Simulation summary

TiTa2Ge2 (space group P4/mbm), [001], [100] shear strain component = +2.25%; rMS-RPBEl; mean density of states in a window of roughly ±0.2 eV centred on E_F 0.323 states/eV per atom
ZrMo3 (space group Immm), same cell size and shape as TiMo3; r²SCAN; mean density of states in a window of roughly ±0.2 eV centred on E_F 0.545 states/eV per atom; average Fermi velocity 6.828 10⁵ m/s
Y3Mg4Al2 (space group C2/m), same cell size and shape as Y3In4Al2; optPBE-vdW; mean density of states in a window of roughly ±0.2 eV centred on E_F 0.723 states/eV per atom
titanium(III) sulfide (space group R-3), uniaxial [11-20] strain of +1.5%; BEEF-vdW; mean density of states in a window of roughly ±0.2 eV centred on E_F 0.670 states/eV per atom